Calculated properties

At the transition-state theory on ωB97M-V//r2SCAN+rVV10 level, the reaction O-H* + Ru(PhEt)(Et-chd) → O-Ru(PhEt)(Et-chd·H)* (Ru(PhEt)(Et-chd) = (1-ethyl-1,4-cyclohexadiene)(ethylbenzene)ruthenium) on methylated amorphous SiO₂ with 2.8 Si-CH₃/nm² and 1.4 OH/nm² (model of SiOCH) (1.45 nm² cell, gas at 10 Pa) (remark: r2SCAN+rVV10 missed its lab check on sticking probabilities; a lower path may exist; one patch of a glass that a learned potential made; the slab may have a lower form; with estimated vibrations) shows a common logarithm of the forward reaction rate coefficient (per second, from the adsorbed state) at 250 °C of -1.4.
According to transition-state theory on optB88-vdW//r2SCAN+rVV10, the reaction [C3H4F3S]* + MoO2Cl2 → Cl* + [C3H4F3S]MoO2Cl at a full inhibitor layer of CF3C2H4SH (bound by CF3C2H4SH + NH2* → C3H4SF3* + NH3; 3.4 per nm²), less one molecule per cell, on amorphous Si3N4 with 4.3 NH2 and 4.3 NH per nm² (1.16 nm² cell, gas at 10 Pa) (remark: not checked against measurements; a higher saddle may lie on the way; a lower path may exist; an unconfirmed saddle; its edge-sharing tetrahedra may be unusually reactive; one patch of a glass that a learned potential made; the reference layer relaxed to a lower form; the slab has a lower form; with estimated vibrations) has a common logarithm of the forward reaction rate coefficient (per second, from the adsorbed state) at 400 °C of 0.6.